DFT results

We ran B3LYP-D4/C-PCM with 12 explicit outer waters on [VF₆]³⁻ in aqueous solution (octahedral, triplet) and found that its mean bond length from V to F is 1.964 Å, its number of hydrogen bonds donated to the outer waters is 0.00 and its number of hydrogen bonds accepted from the outer waters is 10.

When aqueous [VF(H2O)5]⁺ (octahedral, quartet) is calculated with B3LYP-D4/C-PCM with 12 explicit outer waters, the mean bond length from V to F is 2.095 Å, the mean bond length from V to water is 2.182 Å, the number of hydrogen bonds donated to the outer waters is 10 and the number of hydrogen bonds accepted from the outer waters is 7.

When the [VOF(OH)₂] species in an aqueous medium (tetrahedral, singlet) is calculated with B3LYP-D4/C-PCM with 12 explicit outer waters (remark: a species often fell apart among outer waters), the mean bond length from V to F is 1.779 Å, the mean bond length from V to oxo is 1.581 Å, the mean bond length from V to hydroxide is 1.740 Å, the number of hydrogen bonds donated to the outer waters is 2 and the number of hydrogen bonds accepted from the outer waters is 2.

We ran B3LYP-D4/C-PCM with 12 explicit outer waters on the [VF₄(H₂O)₂] species in an aqueous medium (octahedral, doublet) and found that its mean bond length from V to F is 1.806 Å, its mean bond length from V to water is 2.064 Å, its number of hydrogen bonds donated to the outer waters is 4 and its number of hydrogen bonds accepted from the outer waters is 3.